{"compound": "bare TiN(100)", "system": "reaction [C8H18O3P]* + Mo(CO)6 → [C8H18O3P]Mo(CO)5* + CO at a full inhibitor layer of octylphosphonic acid (bound by OctPO3H2 → PC8H18O3* + ½ H2; 5.0 per nm²), less one molecule per cell,, 1.78 nm² cell", "method": "rev-vdW-DF2//r2SCAN+rVV10", "remark": "not checked against measurements; from a constrained structure, not a true saddle", "transition-state level, with the zero of energy at the separated reactants [eV]": 3.38, "transition-state energy relative to the adsorbed state [eV]": 3.82}
{"compound": "a-SiO2 slab with 4.1 surface OH per nm²", "system": "reaction [C7H5O2]* + MoO2Cl2 → Cl* + [C7H5O2]MoO2Cl at a full inhibitor layer of benzoic acid (bound by PhCOOH + OH* → C7H5O2* + H2O; 3.4 per nm²), 1.45 nm² of surface per supercell", "method": "rev-vdW-DF2//r2SCAN+rVV10", "remark": "not checked against measurements; a higher saddle may lie on the way; from a constrained structure, not a true saddle; one patch of a glass that a learned potential made; the slab has a lower form", "transition-state level, with the zero of energy at the separated reactants [eV]": 1.16, "transition-state energy relative to the adsorbed state [eV]": 1.51}
{"compound": "pristine Ru(0001)", "system": "reaction HfCl4 → HfCl4* (between the inhibitors) at a full inhibitor layer of (dimethylamino)dimethyl(octyl)silane (bound by SiMe2(nOct)(NMe2) → SiC12H28N* + ½ H2; 1.9 per nm²), less one molecule per cell,, 1.57 nm² of surface per supercell", "method": "optB88-vdW//r2SCAN+rVV10", "remark": "not checked against measurements; the inhibitors move aside, over an unknown barrier; the reference layer relaxed to a lower form; the top may be a constrained point on the way into the layer", "transition-state level, with the zero of energy at the separated reactants [eV]": -0.70}
{"compound": "bare Mo(110)", "system": "reaction MoO2Cl2 → MoO2Cl* + Cl* at a full inhibitor layer of pyridine (bound by pyridine → C5H4N* + ½ H2; 4.6 per nm²), 1.54 nm² cell", "method": "rev-vdW-DF2//r2SCAN+rVV10", "remark": "not checked against measurements", "transition-state level, with the zero of energy at the separated reactants [eV]": -0.11, "reaction energy with the products still adsorbed, referenced to the separated reactants [eV]": -0.69}